Calculated properties

At the GGA-PBE level, Ti3SiSe8 (C2/m) shows a density of states within about 0.4 eV of the Fermi level of 0.349 states/eV per atom.

At the GGA-PBE level, Sb3Al3P5As (Pmm2) shows a density of states within about 0.4 eV of the Fermi level of 0.372 states/eV per atom.

According to DFT-LDA, TaNb3Co8 intermetallic (P-4m2) (-2% biaxial strain parallel to (001)) has a density of states within about 0.4 eV of the Fermi level of 1.403 states/eV per atom, an energy relative to the unstrained cell of 13.66 meV/atom and a mean in-plane stress, positive in tension of -9.226 GPa.

At the PW91 level, Ti2ZrNbGe2Si6 (C222) (-0.8% biaxial strain parallel to (010)) shows a density of states within about 0.4 eV of the Fermi level of 0.297 states/eV per atom.

At the GGA-PBE level, ReMn2Cu3Al6 (C2/m) (+3% uniaxial strain along [001]) shows a density of states within about 0.4 eV of the Fermi level of 0.461 states/eV per atom, a spin polarisation near the Fermi level of -16.87 %, a largest spin moment on one atom of 2.548 μB, an energy relative to the unstrained cell of 2.969 meV/atom and a uniaxial stress, positive in tension of 2.413 GPa.

At the r²SCAN level, the titanium tantalum niobium carbide Ti3Ta2Nb3C4 (P3m1) (+3.6% biaxial strain parallel to (0001)) shows a density of states within about 0.4 eV of the Fermi level of 0.690 states/eV per atom, an energy relative to the unstrained cell of 48.70 meV/atom and a mean in-plane stress, positive in tension of 14.92 GPa.

At the GGA-PBEsol level, HfW2TiSi4 (Pm) shows a density of states within about 0.4 eV of the Fermi level of 0.562 states/eV per atom.

According to DFT-LDA, the nickel oxide Ni3O4 (Fd-3m) has a density of states within about 0.4 eV of the Fermi level of 0.692 states/eV per atom.

At the r2SCAN+rVV10 level, the aluminum hafnium zirconium carbide Al4HfZrC5 (R3m) (under biaxial strain of -3% in the (0001) plane, other dimensions fixed) shows a density of states within about 0.4 eV of the Fermi level of 0.149 states/eV per atom.

At the GGA-PBE level, AuAlSb4O12 (P2/m) (remark: doubtful) shows a density of states within about 0.4 eV of the Fermi level of 0.101 states/eV per atom.

According to GGA-PBE, KCo2Hg9 intermetallic (P6/mmm) (uniaxial [1-100] strain of -2%) has a density of states within about 0.4 eV of the Fermi level of 0.727 states/eV per atom, a spin polarisation near the Fermi level of -46.63 %, a largest spin moment on one atom of 1.310 μB, an energy relative to the unstrained cell of 0.818 meV/atom and a uniaxial stress, positive in tension of -0.504 GPa.

According to GGA-PBE, Mn4Ni3Pd intermetallic (Im-3m) has a density of states within about 0.4 eV of the Fermi level of 0.788 states/eV per atom and a largest spin moment on one atom of 3.237 μB.